Computed values

Formula  Symmetry  Theory  Refractive index na at 589 nm  Refractive index for 589 nm light polarised parallel to the b-axis  Refractive index n in the crystallographic c direction at λ = 589 nm
orthorhombic CuK2P  Cmcm  r²SCAN+rVV10 shifted to the HSE06 gap  2.44  2.84  3.24
orthorhombic SnZn2Rb4Ge  Amm2  r²SCAN shifted to the HSE06 gap  3.98  3.61  5.09